compound	space group	case	method	remark	result
Ba2Zr3O8	C2/m	(110) surface, 5.7 Å film	r2SCAN+rVV10	-	ionization potential 5.2 eV
Fe2O3	R-3c	P substituting for O, 1 in 24	r2SCAN meta-GGA	doubtful: the cells may be in different spin or electronic states, so their differences needn't come from the stated change	net spin moment of the cell 57 μB
HfCo2Ga	P63/mmc	neutral Ga interstitial, 32-atom cell	BEEF-vdW	-	spin polarisation near the Fermi level -18.12 %; largest spin moment on one atom 0.820 μB
HfSc5Ru8In2	P2/m	-	HSE06 hybrid DFT	-	density of states within about 0.4 eV of the Fermi level 0.455 states/eV per atom; energy of mixing from Hf3Ru4In and Sc3Ru4In in the R-3m structure -14.33 meV/atom
PbGeI4	C2/m	sheet, 2 layers	rVV10	-	ionization potential 6.2 eV
MgZn4Se5	I-4, #82	(100) face, 9.0 Å film	HSE06 hybrid DFT	-	ionization potential 6.3 eV
RbVN2	Fd-3m, #227	neutral missing vanadium atom (Va_{V}), 32-atom cell, from the pure elements	HSE06 hybrid DFT	doubtful: it includes the strain energy of another functional's geometry	formation energy 12.5 eV
Au7Ag2In2	C2/m, #12	(110) face, 6.2 Å film	BLYP	doubtful: the cells may differ in a second way, such as a distortion that only some of them made, so their differences needn't come from the stated change	density of states within about 0.2 eV of the Fermi level 0.343 states/eV per atom
Hf3TaNb2C6	C2/m, #12	(010) face, 9.6 Å film	HSE06 hybrid DFT	-	theoretical band gap 0.0 eV
TaV5W6	-	(001) film, about 13 Å thick ({110} on the underlying cubic axes), with Nb for the outermost V	r2SCAN meta-GGA	-	work function 4.8 eV
ZrNiGe	Pnma, #62	(100) face, 13.0 Å film	GAM	doubtful: it includes the strain energy of another functional's geometry	surface energy 2.4 J/m2
SrPd2P4	-	film with its surfaces parallel to the (100) planes, about 10 Å thick (on the ordered crystal's own axes), with Sb for the outermost P	GGA-PBEsol	doubtful	density of states within about 0.2 eV of the Fermi level 0.175 states/eV per atom